At the r2SCAN level, monoclinic SnPdLa$_{4}$ (P2$_{1}$/m) shows a V/N of 30.7 Å^3/atom.

According to r2SCAN, trigonal Cd$_{2}$PbK$_{3}$F$_{9}$ (P-3m1) has a V/N of 18.5 Å^3/atom.

According to r²SCAN+rVV10, rhombohedral Bi$_{3}$CeK$_{3}$Se$_{8}$ (R-3m) has a V/N of 31.7 Å^3/atom.

According to r2SCAN, Sr3AlN3 (P21/c) has a V/N of 17.0 Å^3/atom.

At the r2SCAN level, Sc4NiRh2Pd (R-3m) shows a V/N of 16.7 Å^3/atom.

At the r2SCAN level, orthorhombic ZnK₂SiO₄ (Pca2₁) shows a V/N of 14.3 Å^3/atom.

According to r²SCAN+U, monoclinic WGd$_{2}$NaO$_{6}$ (C2/m) has a V/N of 13.3 Å^3/atom.

According to r2SCAN, BaNi5Si2 (Immm) has a V/N of 15.0 Å^3/atom.

According to r²SCAN+rVV10, monoclinic V$_{2}$PdSe$_{6}$ (C2/m) has a V/N of 20.3 Å^3/atom.

At the r2SCAN level, tetragonal CuNa$_{4}$KO$_{2}$S (P4/mmm) shows a V/N of 19.9 Å^3/atom.

At the r²SCAN+rVV10 level, Na2PbCeBr8 (P2/m) shows a V/N of 33.2 Å^3/atom.

At the r2SCAN level, orthorhombic Mn$_{2}$YGeC (Cmcm) shows a V/N of 15.0 Å^3/atom.

At the r²SCAN+rVV10 level, InBi2 (P6/mmm) shows a V/N of 30.5 Å^3/atom.

At the r2SCAN level, tetragonal Zn$_{2}$MoTi$_{5}$ (I4/mmm) shows a V/N of 16.0 Å^3/atom.

At the r2SCAN level, Cu2TaF8 (P-3m1) shows a V/N of 13.1 Å^3/atom.

At the r2SCAN level, monoclinic RuCo$_{3}$Sb$_{8}$ (P2/m) shows a V/N of 20.4 Å^3/atom.

At the r2SCAN level, hexagonal Al$_{3}$FeLa$_{3}$Ge$_{2}$ (P-62m) shows a V/N of 22.5 Å^3/atom.

At the r²SCAN+U level, tetragonal UCaLi$_{2}$F$_{8}$ (I-4) shows a V/N of 12.5 Å^3/atom.

According to r2SCAN, LaAl4 (Imma) has a V/N of 20.9 Å^3/atom.

According to r²SCAN+rVV10, monoclinic ZnCaTlBr$_{5}$ (C2/c) has a V/N of 32.8 Å^3/atom.

At the r2SCAN level, orthorhombic Zn$_{3}$Ba$_{4}$Ge (Pmm2) shows a V/N of 35.3 Å^3/atom.

At the r2SCAN level, orthorhombic Pt$_{6}$PdRh$_{5}$ (Immm) shows a V/N of 14.7 Å^3/atom.

At the r2SCAN level, rhombohedral AlMg$_{2}$BiO$_{6}$ (R3) shows a V/N of 10.6 Å^3/atom.

At the r²SCAN+rVV10 level, monoclinic VFeSe$_{2}$ (P2$_{1}$/c) shows a V/N of 19.8 Å^3/atom.